Computed values

| Formula | Space group | Functional | Remark | Alloy formation enthalpy from the Cm parent compounds ScYO3 and LuYO3 [meV atom⁻¹] |
|---|---|---|---|---|
| LuScY2O6 | Cm | PBEsol | doubtful: the cell and its end members may not have kept one structure | 23.39 |